Calculated properties

Task: estimate the DFT-PBEsol result for Ti₂PdNiSi₄ [Pm, monoclinic] (uniaxially strained by +2.4% along [001]).
Answer: V/N 13.9 Å3/atom

Q: What does PET-OMat-S (machine-learned potential) give for SrYMg₄ [P6₃mc, hexagonal]?
A: The shear modulus (VRH average) is 16.66 GPa, the modulus of elasticity (Hill average) is 42.80 GPa, the second-order elastic constant C11 is 57.02 GPa, the second-order elastic constant C12 is 23.22 GPa, the second-order elastic constant C13 is 20.49 GPa and the second-order elastic constant C33 is 55.37 GPa.

Task: estimate the RPBE result for a 2D form of HfSe₂.
Answer: m_h* (harmonic average over directions) 0.191 m_e

Task: estimate the PBE0 result for cubic CsPbBr3 [Pm-3m] (-2.4% uniaxial strain along [111]).
Answer: computed E_gap 2.90 eV

Q: What does DFT-r2SCAN give for SiSn [Cm] (+1.5% uniaxial strain along [010], other dimensions held)?
A: The mean density of states in a window of roughly ±0.2 eV centred on E_F is 0.031 states/eV per atom, the E(ε) − E(0) is 2.227 meV/atom and the uniaxial stress σ (positive in tension) is 1.764 GPa.

Q: What does rev-vdW-DF2 give for NbW₂ReS₈ [Pmm2, orthorhombic]?
A: The ΔE_f is -0.91 eV atom⁻¹.

Q: What does DFT-PBEsol give for Cs₂AgAsCl₆ [P4/mmm, tetragonal]?
A: The second-order elastic constant C33 is 37.14 GPa, the second-order elastic constant C44 is 10.92 GPa, the Poisson's ratio from the Hill-averaged bulk and shear moduli is 0.285, the longitudinal sound speed in the polycrystalline material is 3.533 km s⁻¹, the polycrystalline transverse sound velocity is 1.938 km s⁻¹ and the θ_D from elastic constants is 213.1 K.

Q: What does DFT-PBEsol give for TaNb₃V₂C₆ [C2/m, monoclinic] (uniaxially strained by +1.6% along [010])?
A: The mean density of states in a window of roughly ±0.4 eV centred on E_F is 0.429 states/eV per atom, the E(ε) − E(0) is 4.089 meV/atom and the uniaxial stress σ (positive in tension) is 7.805 GPa.

Task: estimate the DFT (LDA) result for InNaO [P4/mmm, tetragonal] (-1.2% (001) biaxial strain).
Answer: mean density of states in a window of roughly ±0.2 eV centred on E_F 0.207 states/eV per atom, average Fermi velocity 5.880 10⁵ m/s, E(ε) − E(0) 1.686 meV/atom and ⟨σ_∥⟩ (tension positive) -1.551 GPa

Q: What does DFT-PBEsol give for HfTi2O6 [C2] (remark: doubtful)?
A: The b is 5.726 Å and the cell length c is 6.385 Å.

Task: estimate the vdW-DF-C09 result for Ta2SSe3 [P3m1] (remark: doubtful: it includes the strain energy of another functional's geometry).
Answer: ΔE_f -0.94 eV atom⁻¹

Q: What does SevenNet-0 (machine-learned potential) give for ordered Zr₀.₅Hf₀.₅O₂ [P2₁, monoclinic]?
A: The ΔE_f is -3.49 eV atom⁻¹.

Task: estimate the DFT-PBE result for TiSi₅C₆ [P3m1, trigonal].
Answer: shear modulus (VRH average) 97.67 GPa, modulus of elasticity (Hill average) 252.2 GPa, second-order elastic constant C11 431.0 GPa, second-order elastic constant C12 103.0 GPa and second-order elastic constant C13 68.71 GPa

Task: estimate the DFT (LDA) result for TlBiTeSe [C2/m, monoclinic].
Answer: m_h* (harmonic average over directions) 0.163 m_e

Task: estimate the RPBE result for a 2D form of P (uniaxial strain ε_xx = +1.6%, x ∥ shortest lattice vector).
Answer: valence band maximum below the vacuum level 5.02 eV

Task: estimate the DFT-PBEsol result for TaVO₅ [Pm, monoclinic].
Answer: density 6.013 g/cm3, mean nearest-neighbor separation 1.817 Å, cell parameter a 3.786 Å, b 3.631 Å, cell length c 6.405 Å and lattice angle β of the conventional cell 102.0 deg

Q: What does DFT-PBE give for tetragonal LaOCl (-3% (001) biaxial strain)?
A: The computed E_g (direct) is 3.958 eV.

Q: What does DFT-PBE give for a 2D form of MoS₂?
A: The ΔE_f is -0.75 eV atom⁻¹.

Q: What does PET-OMat-S (machine-learned potential) give for Sr2FePtO6 [P4/mmm]?
A: The lowest zone-center optical phonon frequency (negative if imaginary) is -262.1 1/cm.

Q: What does PW91 give for Pb₂TiNbO₆ [P4/mmm, tetragonal]?
A: The V/N is 13.2 Å3/atom.

Task: estimate the DFT-PBE result for Al2SnO5 [P-1] (+1.6% biaxial strain in the (001) plane).
Answer: cell parameter a 5.923 Å, b 7.688 Å, cell length c 8.383 Å, density 4.684 g/cm3, mean nearest-neighbor separation 1.905 Å and shortest O–X distance (X in the first shell) 1.861 Å

Task: estimate the DFT-r2SCAN result for TaNbO4 [Cmmm].
Answer: mean density of states in a window of roughly ±0.2 eV centred on E_F 0.460 states/eV per atom

Q: What does DFT-PBE give for TiPtSi [F4̄3m, cubic] (under uniaxial strain of +1% in the [001] direction, other dimensions fixed)?
A: The static k value is 23.7.

Task: estimate the DFT (LDA) result for Zn5S3Te2 [R3m] (-2% uniaxial strain along [11-20]).
Answer: V/N 21.8 Å3/atom

Task: estimate the PET-OMAD-S (machine-learned potential) result for WNb₃ [R3̄m, rhombohedral].
Answer: ΔE_f -0.01 eV atom⁻¹

Task: estimate the DFT-PBE result for Mg3ZnO4 [Cmmm] (+2.4% biaxial strain in the (001) plane) (remark: without LO-TO splitting).
Answer: maximum zone-center phonon frequency (no LO-TO splitting) 517 1/cm

Q: What does DFT-PBE give for InGaSe₃ [R3̄, rhombohedral]?
A: The ΔE_f is -0.42 eV atom⁻¹.

Q: What does DFT-PBE give for Ge₃C [P4̄m2, tetragonal] (uniaxially strained by +1% along [100])?
A: The mean density of states in a window of roughly ±0.2 eV centred on E_F is 0.116 states/eV per atom, the E(ε) − E(0) is 0.522 meV/atom and the uniaxial stress σ (positive in tension) is 1.226 GPa.

Q: What does PET-OMat-S (machine-learned potential) give for L21 Ni₂MnGa (-0.5% (001) biaxial strain)?
A: The E(ε) − E(0) is -0.139 meV/atom and the ⟨σ_∥⟩ (tension positive) is 0.347 GPa.

Task: estimate the DFT-PBE result for Mo₃Fe₃Ga₂ [R3̄m, rhombohedral].
Answer: mean density of states in a window of roughly ±0.2 eV centred on E_F 0.706 states/eV per atom, spin polarization near the Fermi level 18.65 % and largest local magnetic moment (spin contribution) 2.105 μB

Q: What does DFT-PBE give for IrPtGeSi [Pm] (+1% biaxial strain in the (010) plane)?
A: The cell parameter a is 5.625 Å, the b is 3.600 Å, the cell length c is 6.235 Å, the density is 12.84 g/cm3, the mean nearest-neighbor separation is 2.458 Å and the shortest Ge–X distance (X in the first shell) is 2.478 Å.

Task: estimate the HSE06@PBE result for K2TaNbO6 [P4/mmm].
Answer: computed E_gap 3.48 eV
Experimentally, KTa0.5Nb0.5O3 (alloy) has a band gap of 3.6 eV.